First-principles data

At the HISS level, a (V_S + 2H) defect near the interface of amorphous Al2O3 with a MoS2 monolayer (1.5 Å into the monolayer MoS2 from interface 1) (remark: one site in one model; shallow levels aren't counted) shows an equilibrium charge state at EF = E_VBM of monolayer MoS2 of 2 e and a most stable charge state for EF at the CBM of single-layer MoS2 of 0.00 e.